{"formula": "Si2GeC", "sg": "P-4m2, #115", "xc": "PBEsol", "remark": "doubtful: the cell and its end members may not have kept one structure", "formation energy referenced to the F-43m phases of SiGe and SiC [meV/atom]": 406.4}